First-principles data

rev-vdW-DF2 run on ZnGa2Se2S2 in Pm finished: calculated band-gap energy = 0.00 eV
r2SCAN meta-GGA run on ZrTiAg in P4/nmm finished: calculated band-gap energy = 0.00 eV
HSE06 hybrid DFT run on K2Ba2Hg2BiSb in P-4m2 finished: calculated band-gap energy = 1.15 eV
HSE06 hybrid DFT run on V3Cr5(110) in P4/mmm, t_film = 4.0 Å finished: calculated band-gap energy = 0.00 eV
HSE06 hybrid DFT run on MgPbSSe in C2/m finished: calculated band-gap energy = 1.47 eV
HSE12 run on FeCoTe4 in P2/m finished: calculated band-gap energy = 0.00 eV
HISS+SOC run on Ta3Al2 in P4/mbm finished: calculated band-gap energy = 0.00 eV
MS-B86bl run on Hg3Te2Se in Pm finished: calculated band-gap energy = 0.00 eV